First-principles data

crystal; theory; remark; result
individual Al adatom on Cu(100) at +3% (tensile) in-plane biaxial strain; RPBE; not checked against measurements; "minimum activation energy for surface diffusion by hopping 0.529 eV; adatom–surface atom exchange barrier, Eex 0.285 eV"
gold adatom on rhodium (110); RPBE; the same calculation in r2SCAN+rVV10 missed its lab check on barriers; "minimum activation energy for surface diffusion by hopping 0.440 eV; Ed (hopping, second easiest direction) 0.771 eV; adatom–surface atom exchange barrier, Eex 0.948 eV"
Ga monomer on monolayer MoTe₂; rev-vdW-DF2; the same calculation in r2SCAN+rVV10 missed its lab check on barriers; minimum activation energy for surface diffusion by hopping 0.137 eV
a single Ti adatom on Re(0001); RPBE; the same calculation in r2SCAN+rVV10 missed its lab check on barriers; minimum activation energy for surface diffusion by hopping 0.194 eV